Computed values

Within DD-PBE0, two hydrogen atoms substituting for one oxygen atom in a low-density amorphous InGaZnO4 model (4.75 g/cm³) (remark: a learned potential made the glass; not checked against measurements) is found to have a σ of ε(+2/0) over sites of 0.26 eV and a σ of ε(+2/0) over sites, after any downhill hop at each charge of 0.20 eV.